crystal; symmetry; case; theory; remark; result; experiment
Cd₃S₂Se; P3m1; neutral cadmium vacancy (next to 3 S and 1 Se), cell size N_atoms = 24; PBEsol; doubtful: the moment doesn't fit the electron count, so bands are partly filled on this k-mesh; "net magnetic moment of the simulation cell (spin only) 0.871 Bohr magnetons; highest spin magnetic moment among all atomic sites 0.096 Bohr magnetons"; -
rutile GeO₂; -; (001) surface plane, 4.3-Å-thick slab; PBEsol; doubtful; "average nearest-neighbor distance ⟨d_NN⟩ 1.800 angstrom; shortest nearest-neighbor distance 1.784 angstrom"; -
rock-salt NbC; -; -; PBE; -; formation enthalpy -0.61 eV/atom; formation enthalpy -33.2 kcal/mol (298 K)
MnNiCl4; -; In substituting for Mn in a sheet, 25% In; PBEsol; -; "thickness between the outermost atoms 2.787 angstrom; doped-site bond distance d_avg, averaged over the 6 nearest neighbours 2.519 angstrom; relative change in area per atom 1.408 %"; -
MnP-type PtSi; -; (010) surface plane, 7.2-Å-thick slab; PBEsol; -; surface formation energy 1.71 J m-2; -
ordered W₀.₅Mo₀.₅S₂; Cm; -; PBE+D3(BJ); -; mean interlayer d-spacing 6.011 angstrom; -
PtNi₃Al₄; P4/mmm; -; PBEsol; -; volume 12.4 A^3/atom; -
Ru2Rh; Cmcm; (001) surface, 6.4 Å film; optB88-vdW; doubtful: it includes the strain energy of another functional's geometry; surface formation energy 2.66 J m-2; -
Zr₂CN; R3̄m; sulfur dopant on a nitrogen site, 1/7 substitution; MACE-MPA-0 (machine-learned potential); -; energy of substitution 1.11 eV; -
ordered WGe₀.₅Si₁.₅; P2/m; neutral silicon on the germanium site, cell size N_atoms = 24; LDA; -; N(E) within ~0.4 eV of E_F 0.159 states/eV per atom; -
Cd₃ZnS₃Se; Ima2; neutral sulfur vacancy (site 2 of 2), 32-atom supercell, elemental reference states; LDA; doubtful: it includes the strain energy of another functional's geometry; formation energy 2.99 eV; -
Ni₂AuSn; Fm3̄m; (110) surface plane, 8.6-Å-thick slab; PBEsol; -; N(E) within ~0.2 eV of E_F 0.632 states/eV per atom; -
Rh; Fm3̄m; -; vdW-DF-C09; -; "N(E) within ~0.2 eV of E_F 1.315 states/eV per atom; average v_F 6.110 10⁵ m/s"; -
ordered Sn₀.₅Ge₀.₅; R3̄m; gallium dopant on a tin site, 1/14 substitution; PBE; -; N(E) within ~0.4 eV of E_F 0.209 states/eV per atom; -
alpha-NaAlO₂; R3̄m; neutral aluminum vacancy, 28-atom supercell, +1.2% in-plane biaxial strain, (0001)-oriented in the ordered crystal's frame, pure-element reservoirs; PBE; -; formation energy 11.23 eV; -
Cu; Fm3̄m; substitutional manganese impurity, 1/27 substitution; PBE; -; "N(E) within ~0.4 eV of E_F 0.341 states/eV per atom; DOS spin polarization near E_F -14.86 %; net magnetic moment of the simulation cell (spin only) 3.501 Bohr magnetons; highest spin magnetic moment among all atomic sites 3.576 Bohr magnetons"; -
ordered Hg₀.₅Cd₀.₅S; P6₃mc; (101̄0) surface plane, 3.6-Å-thick slab; HSE06@PBE; -; calculated minimum vertical band gap 2.164 eV; -
Ni₂CdO₄; I4₁/a; gallium dopant on a cadmium site, 1/4 substitution; PBE; -; "N(E) within ~0.4 eV of E_F 0.415 states/eV per atom; DOS spin polarization near E_F 82.25 %; net magnetic moment of the simulation cell (spin only) 9.011 Bohr magnetons; highest spin magnetic moment among all atomic sites 0.891 Bohr magnetons"; -
Ti₃Pt₃Ge₂Si; P3m1; -; PET-OMat-S (machine-learned potential); -; "G_VRH 59.51 GPa; E_VRH 158.7 GPa; single-crystal elastic constant C11 251.2 GPa; single-crystal elastic constant C12 120.1 GPa; single-crystal elastic constant C13 105.9 GPa; single-crystal elastic constant C33 264.5 GPa"; -
Ga₂NAs; R3m; -; r2SCAN; -; N(E) within ~0.4 eV of E_F 0.093 states/eV per atom; -
wurtzite HgTe; P63mc; (10-10) surface, 4.0 Å film; PBE; doubtful: it includes the strain energy of another functional's geometry; surface formation energy 0.06 J m-2; -
TiWGe₂Si₂; F222; -; SevenNet-l3i5 (machine-learned potential); without LO-TO splitting; maximum zone-center phonon frequency (no LO-TO splitting) 370 1/cm; -
In₃As₂Sb; P3m1; (112̄0) surface plane, 4.4-Å-thick slab; PBEsol; -; CBM depth below vacuum 3.68 eV; -
Pb2SnSeTe2; P-3m1; (10-10) surface, 11.8 Å film; HSE06; -; calculated band gap 0.80 eV; -